decomposition of adsorbed TaF5 to adsorbed TaF4 and adsorbed F on silicon-terminated TaSi2(10-12) with 11.8 preadsorbed silicon atoms per square nanometer, 1.53 nm² cell / rev-vdW-DF2 (remark: this method missed its lab check on clean surfaces' barriers) / forward barrier Ea,fwd, referenced to the adsorbed reactant: 0.19 eV / transition-state energy relative to the gas-phase reactant: -0.63 eV / ΔETS relative to the clean surface (gas-phase reference for both): -0.31 eV